{"compound": "SnS-type SnGeTe2 monolayer, GeTe side up and SnTe side down", "system": "coherent switching, fixed cell", "method": "LDA", "remark": "not checked against measurements", "transition barrier between opposite polarization states [meV per 4-atom cell]": 11.72}
{"compound": "single layer of SnS-type SnSiSSe with Si and Se in the upper sublayer and Sn and S in the lower sublayer", "system": "coherent switching, fixed cell", "method": "HSE06 on r²SCAN+rVV10 geometries", "remark": "not checked against measurements; not at this method's own saddle", "transition barrier between opposite polarization states [meV per 4-atom cell]": 545.77}